Calculated properties

the strontium tungsten oxide Sr2WO5 (space group C2/c) (non-spin-polarized) was studied in r2SCAN, where its energy of formation equals -2.97 eV/atom. Within r2SCAN, TiGa2Ge (space group I4/mmm) is found to have an energy of formation of -0.28 eV/atom. Within r2SCAN, the vanadium tungsten phosphide VWP (space group Pnma) is found to have an energy of formation of -0.49 eV/atom. Within r2SCAN, the potassium sodium gold hydride K2Na3Au5H15 (space group C2/m) is found to have an energy of formation of -0.18 eV/atom. cadmium hydroxide (space group P-3m1) was studied in r²SCAN+rVV10, where its energy of formation equals -1.19 eV/atom. As measured, it has a formation enthalpy of -561 kJ/mol, or -1.16 eV/atom (hexagonal, 298 K). Within vdW-DF-cx, NbSe2Br2 (space group C2/m) is found to have an energy of formation of -0.78 eV/atom. KBi (space group Imma) was studied in vdW-DF-cx, where its energy of formation equals -0.37 eV/atom. Within r²SCAN+rVV10, antimony trisulfide (space group P2_1/m) is found to have an energy of formation of -0.30 eV/atom. Experiment gives Sb2S3 (amorphous) a formation enthalpy of -147 kJ/mol (298 K). Within r²SCAN+rVV10, the potassium titanium nickel hydride K2TiNiH6 (space group P-3m1) (non-spin-polarized) is found to have an energy of formation of -0.14 eV/atom. La2ZnO4 (space group I4/mmm) was studied in r²SCAN+rVV10, where its energy of formation equals -3.08 eV/atom. Pd2SnTe6 (space group P-3m1) was studied in r2SCAN, where its energy of formation equals -0.26 eV/atom. the uranium zirconium carbide UZrC2 (space group R-3m) was studied in r2SCAN, where its energy of formation equals -0.63 eV/atom. In2TeSe (space group R3m) was studied in r2SCAN, where its energy of formation equals -0.56 eV/atom. Within r2SCAN, hafnium trisulfide (space group P2_1/m) is found to have an energy of formation of -1.37 eV/atom. CaSbS2Br (space group Pnma) was studied in r2SCAN, where its energy of formation equals -1.31 eV/atom. the calcium platinum germanide CaPtGe2 (space group Cmcm) was studied in r²SCAN+rVV10, where its energy of formation equals -0.79 eV/atom.